Simulation summary

Formula; System; Functional; Remark; Harmonic wavenumber [cm-1]
a-SiO2 terminated by OH at an areal density of 4.1 nm⁻²; "band of the twist of CH2 bonded to C and Si (mixed with the rock of CH3 bonded to C; the higher in wavenumber of 2 such; one mode per cell) at the reacting site after the step O-H* + O-Si(nPr)Cl2* → (O)2Si(nPr)Cl* + HCl (earlier: Si(nPr)Cl3 binds at O-H and loses Cl as HCl), 1.5 nm² cell"; PBEsol; "such values missed their lab check in r2SCAN+rVV10; one small patch, and a learned potential made the glass; the product may have lower forms"; 1183